Within r2SCAN meta-GGA, Mg7La3Ge4 (C2/m) is found to have a resistivity–mean free path product along the worst axis of 64.4 ×10⁻¹⁶ Ω m².